* a-InGaZnO4 surface at a coverage of 6.9 OH/nm², band of the Si-H stretch of SiH2 bonded to N and O (the lower in wavenumber of 2 such; one mode per cell) at the reacting site before the step O-SiH2(NHtBu)* + H2O → O-SiH2(OH)* + tBuNH2 (earlier: SiH2(NHtBu)2 binds at O-H and loses NHtBu as tBuNH2), in-plane cell area of 1.2 nm²: PBEsol (remark: one small patch, and a learned potential made the glass) ⟨d⟩ of the stretching bonds 1.504 Å
* pristine Rh(111), band of the antisymmetric deformation of CH3 bonded to two Rh (the higher in wavenumber of 2 such; one mode per cell) at the reacting site before the step Me* + H* → CH4 (earlier: CH4 dissociates at a bond to H), in-plane cell area of 1.0 nm²: rev-vdW-DF2 (remark: such values missed their lab check in r2SCAN+rVV10) harmonic normal-mode frequency 1395 1/cm
* Br-doped 2H-WSe2 (P63/mmc, 6.25% of Se sites substituted, 2.0×10²¹ cm⁻³), layered bulk, neutral dopants in a periodic supercell, undoped r2SCAN+rVV10 lattice parameters, without SOC: HSE06 on r2SCAN+rVV10 geometries (remark: not checked against measurements) VBM shift upon doping, with host-core alignment -0.083 eV, spectral weight retained by the valence band edge 96 %, projection of the VBM state onto Br 0.4 %, ΔEC on doping (host-core aligned) -0.291 eV, CBM spectral weight 82 %, bromine character of the conduction band edge 3.8 %
* Ru (elemental ruthenium) (P6_3/mmc), Ti-F complex (substitutional Ti and off-center substitutional F on two Ru sites), 3.11 Å pair in a 96-site cell, parent sites 2.65 Å apart, no host atom common to both first shells, F–Ru coordination number 3: r2SCAN (remark: this method missed its lab check on indium's pairs in Cu and Ag; may include binding to the vacancy beside F; the interaction reaches far, so further shells and periodic images may matter) E_bind (> 0 attractive, < 0 repulsive) 0.079 eV
* bare W(110), ordered monolayer of the phosphonic acid C7H9O3P (R-PO(OH)2 → RPO3H* + ½ H2, R = benzyl), 3.54 molecules per nm², 1 per cell: rev-vdW-DF2 (remark: not checked against measurements) per-molecule reaction energy ΔEr (from the uncoated surface and gaseous reactant, ΔEr < 0 favorable) -3.07 eV, reaction energy per unit area relative to the uncoated surface and gas-phase molecules (negative = favorable) -10.9 eV/nm², work function of the unfunctionalized surface 5.10 eV
* non-crystalline In–Ga–Zn oxide with [In]:[Ga]:[Zn] = 2:3:1, O atom (bonded to 1 In and 2 Ga; 2.74 Å from the defect) at an O vacancy with one H 2.1 Å away (charge -1; as H on metal; the missing O was bonded to 1 In and 2 Ga; the metals nearest to the vacant site are Ga at 1.6 Å, Ga at 1.6 Å, In at 2.3 Å, Ga at 3.5 Å and Ga at 3.8 Å): r2SCAN (remark: such values missed their lab check; a learned potential made the glass; metals trap two of the electrons, and in HSE06 such forms are almost never as stable as charge +1) ¹⁷O quadrupole coupling C_Q (eQV_zz/h) 4.22 MHz, EFG asymmetry parameter η 0.89
* interfacial Hf in the Ru(0001)/β-Si3N4(0001) coincidence-lattice supercell, substitution at the most compressed Ru site, coverage one solute per 1.58 nm², 25 and 3 surface cells matched, relative rotation 30°, Si3N4 strained 2.6% and 2.6%: r2SCAN (remark: not checked against measurements; an idealized interface, with no sites tried inside the Si3N4) solute binding energy relative to a substitutional site in bulk Ru, negative if bound -0.88 eV
* h-boron nitride (P6_3/mmc), defect pair of B-site Mg and a N-site vacancy (Mg_B–V_N), measured cell parameters, net charge +1, electron spin 1/2, defect symmetry close to Cs: PBEsol on HSE06 geometries sum of B atomic spin populations 0.06 electrons, sum of Mg atomic spin populations 0.01 electrons, sum of N atomic spin populations 0.93 electrons